First-principles data

compound  space group  functional  E<sub>mix</sub> (ref. InAl<sub>3</sub>As<sub>2</sub>Sb<sub>2</sub> and InAl<sub>3</sub>P<sub>2</sub>Sb<sub>2</sub>, both Cm) [meV/atom]
InAl<sub>3</sub>AsPSb<sub>2</sub>  Cm  SCAN0  5.856